amorphous oxide of In and Zn in the atomic ratio 5:1, Zn atom (bonded to 3 O; to 4 O without the defect; 2.30 Å from the defect) at interstitial H (charge -1; as a hydroxyl; nearest metals Zn at 2.3 Å, Zn at 2.6 Å, In at 2.7 Å, In at 2.7 Å and In at 3.0 Å) / LAK on r2SCAN geometries (remark: such values missed their lab check; a learned potential made the glass; it may ionize in a larger cell; metals trap two of the electrons, and in HSE06 such forms are almost never as stable as charge +1; includes a lasting rearrangement of the glass) / quadrupole coupling C_Q of ⁶⁷Zn: 23.1 MHz
amorphous oxide of Ga and Zn in the atomic ratio 1:5, Zn atom (bonded to 3 O; to 4 O without the defect; 2.98 Å from the defect) at interstitial H (charge -1; as a hydroxyl; nearest metals Zn at 2.4 Å, Zn at 2.4 Å, Zn at 2.5 Å, Ga at 2.6 Å and Zn at 2.8 Å) / LAK on r2SCAN geometries (remark: such values missed their lab check; a learned potential made the glass; metals trap two of the electrons, and in HSE06 such forms are almost never as stable as charge +1) / quadrupole coupling C_Q of ⁶⁷Zn: -21.3 MHz
amorphous indium gallium zinc oxide with an atomic ratio of In:Ga:Zn = 4:2:3, Zn atom (bonded to 4 O; 3.87 Å from the defect) at an O vacancy holding one H (charge -1; as H on metal; the missing O was bonded to 2 In and 2 Zn; nearest metals In at 1.7 Å, In at 2.1 Å, Zn at 2.3 Å, Zn at 2.3 Å and In at 3.2 Å) / LAK on r2SCAN geometries (remark: such values missed their lab check; a learned potential made the glass; metals trap two of the electrons, and in HSE06 such forms are almost never as stable as charge +1) / quadrupole coupling C_Q of ⁶⁷Zn: 23.0 MHz
amorphous Ga-Zn oxide (Ga:Zn = 5:1), Zn atom (bonded to 4 O at 1.94 to 2.02 Å), defect-free, quenched sample 3 / HSE06 on r2SCAN geometries (remark: such values missed their lab check; a learned potential made the glass) / quadrupole coupling C_Q of ⁶⁷Zn: 31.9 MHz
amorphous oxide of In and Zn in the atomic ratio 1:3, Zn atom (with a share of the trapped electrons; neighbours O at 1.98, 2.06 and 2.07 Å; nearest metal Zn at 2.45 Å; 1.9 Å from the defect) at an O vacancy (charge 0; the missing O was bonded to 1 In and 3 Zn; nearest metals Zn at 1.8 Å, Zn at 1.9 Å, In at 2.2 Å, Zn at 2.8 Å and Zn at 3.4 Å) / LAK on r2SCAN geometries (remark: such values missed their lab check; a learned potential made the glass) / quadrupole coupling C_Q of ⁶⁷Zn: 44.9 MHz / field-gradient asymmetry η: 0.14
amorphous In-Zn oxide (In:Zn = 1:2), Zn atom (bonded to 4 O; 3.42 Å from the defect) at an O vacancy (charge 0; the missing O was bonded to 4 Zn; nearest metals Zn at 1.4 Å, Zn at 1.6 Å, Zn at 1.7 Å, Zn at 2.3 Å and Zn at 3.1 Å) / LAK on r2SCAN geometries (remark: such values missed their lab check; a learned potential made the glass) / quadrupole coupling C_Q of ⁶⁷Zn: -6.3 MHz
amorphous In-Ga-Zn oxide (In:Ga:Zn = 1:1:2), Zn atom (bonded to 4 O; 3.73 Å from the defect) at an O vacancy (charge +2; the missing O was bonded to 1 In and 2 Ga; nearest metals Ga at 1.8 Å, In at 2.4 Å, Ga at 2.7 Å, Ga at 3.2 Å and In at 3.6 Å) / HSE06 on r2SCAN geometries (remark: such values missed their lab check; a learned potential made the glass) / quadrupole coupling C_Q of ⁶⁷Zn: 31.0 MHz
amorphous indium gallium zinc oxide with an atomic ratio of In:Ga:Zn = 5:1:3, Zn atom (bonded to 5 O; 2.83 Å from the defect) at interstitial H (charge -1; as a hydroxyl; nearest metals In at 2.5 Å, In at 2.5 Å, Zn at 2.5 Å, In at 2.6 Å and In at 2.7 Å) / HSE06 on r2SCAN geometries (remark: such values missed their lab check; a learned potential made the glass; it may ionize in a larger cell; metals trap two of the electrons, and in HSE06 such forms are almost never as stable as charge +1; includes a lasting rearrangement of the glass) / quadrupole coupling C_Q of ⁶⁷Zn: 6.8 MHz